Simulation summary

| Formula | Symmetry | Case | Theory | Remark | Result |
|---|---|---|---|---|---|
| chalcopyrite CuAlS2 | I-42d | electrons | r2SCAN with spin–orbit coupling | - | Seebeck coefficient at room temperature and a carrier concentration of 1e+18 cm⁻³ -432 μV K⁻¹; Seebeck coefficient at room temperature and a carrier concentration of 1e+19 cm⁻³ -241 μV K⁻¹; Seebeck coefficient at room temperature and a carrier concentration of 1e+20 cm⁻³ -104 μV K⁻¹; Seebeck coefficient at room temperature and a carrier concentration of 1e+21 cm⁻³ -36 μV K⁻¹ |
| C₈H₈CoN₄O₂S₂ | P2₁/c | - | r2SCAN+rVV10 | - | average second-order on-site IFC of Co atoms 147 N/m; average second-order on-site IFC of C atoms 805 N/m; average second-order on-site IFC of O atoms 316 N/m; average second-order on-site IFC of N atoms 716 N/m; average second-order on-site IFC of H atoms 227 N/m; average second-order on-site IFC of S atoms 221 N/m |
| NiSi64 | P-43m | - | r2SCAN | has imaginary modes; without LO-TO splitting | ω_max(Γ) 515 cm^-1 |
| alpha-Ga2O3 | R-3c | - | r2SCAN | - | square root of the per-axis mean-square displacement (MSD) of Ga at 0 K 0.035 angstrom; square root of the per-axis mean-square displacement (MSD) of O at 0 K 0.050 angstrom |
| La3Ga5O12 | Ia-3d | - | r2SCAN | - | frequency of the highest polar LO mode 667 cm^-1 |
| ScSbSe₃ | R3m | - | r2SCAN+rVV10 | - | average volume per atom 25.5 Å3/atom |
| NbGe | P213 | - | r2SCAN | - | square root of the per-axis mean-square displacement (MSD) of Nb at 0 K 0.034 angstrom; square root of the per-axis mean-square displacement (MSD) of Ge at 0 K 0.040 angstrom |
| Mg₃Te₂Se | Cc | conduction-band electrons | HSE06 with spin–orbit coupling | - | Seebeck coefficient at room temperature and a carrier concentration of 1e+18 cm⁻³ -282 μV K⁻¹; Seebeck coefficient at room temperature and a carrier concentration of 1e+19 cm⁻³ -113 μV K⁻¹; Seebeck coefficient at room temperature and a carrier concentration of 1e+20 cm⁻³ -52 μV K⁻¹ |
| W₂Zn₂SrBa₃O₁₂ | R3m | - | r2SCAN | - | frequency of the most intense Raman mode 828 cm^-1; integrated intensity of the strongest Raman line as a percentage of the total 49; Raman efficiency dS/dΩ of the most intense line 250 ×10⁻⁹ per cm per sr; summed Raman efficiency ΣS_i (all peaks) 500 ×10⁻⁹ per cm per sr; average ion-clamped dielectric constant 4.52 |
| NbNaKOF₅ | Pna2₁ | at T = 300 K | r2SCAN | - | ω at 50% κph accumulation (100 nm grains) 39 cm^-1; ω at 90% κph accumulation (100 nm grains) 128 cm^-1 |
| NbO2 | C2/m | - | r2SCAN | - | root-mean-square displacement of niobium atoms along a at 298 K 0.063 angstrom; u_rms(Nb) along b at 298 K 0.061 angstrom; rms displacement of Nb along c at 298 K 0.061 angstrom; root-mean-square displacement of oxygen atoms along a at 298 K 0.084 angstrom; u_rms(O) along b at 298 K 0.087 angstrom; rms displacement of O along c at 298 K 0.084 angstrom |
| HoSe₂ | P4/nmm | holes | r2SCAN with spin–orbit coupling | The undoped crystal's own electrons and holes change the coefficient by 10 μV/K or more up to 10²⁰ per cm³ at 300 K, up to 10²¹ at 600 K and up to 10²¹ at 900 K, and the second set's often at heavier doping and lower temperature too. Those values hang on the overlap, and on giving electrons and holes the same relaxation time. r2SCAN can close a real gap | Seebeck coefficient at 600 K and a carrier concentration of 1e+18 cm⁻³ 1 μV K⁻¹; Seebeck coefficient at 600 K and a carrier concentration of 1e+19 cm⁻³ 1 μV K⁻¹; Seebeck coefficient at 600 K and a carrier concentration of 1e+20 cm⁻³ 1 μV K⁻¹; Seebeck coefficient at 600 K and a carrier concentration of 1e+21 cm⁻³ 0 μV K⁻¹ |
| Ag₂Sr₂TeSeF₂ | P4mm | - | r2SCAN | signs depend on the cell's orientation | electro-optic tensor element r13 -0.76 pm/V; electro-optic tensor element r33 0.31 pm/V; electro-optic tensor element r51 0.00 pm/V |
| BiSiF₇ | P2₁ | at T = 300 K | r2SCAN | - | frequency below which phonons contribute 50% of κL 49 cm^-1; frequency below which phonons contribute 90% of κL 503 cm^-1 |
| CuBiO₃ | P2₁/c | - | r2SCAN | - | root-mean-square displacement of bismuth atoms along a at 298 K 0.091 angstrom; u_rms(Bi) along b at 298 K 0.091 angstrom; rms displacement of Bi along c at 298 K 0.091 angstrom; root-mean-square displacement of copper atoms along a at 298 K 0.085 angstrom; u_rms(Cu) along b at 298 K 0.078 angstrom; rms displacement of Cu along c at 298 K 0.100 angstrom |
| CrB-type YSi | - | - | r2SCAN | - | Drude plasma frequency in the a direction 2.0 eV; plasma frequency along the b axis 2.8 eV; Drude plasma energy ħω_p in the c direction 5.5 eV |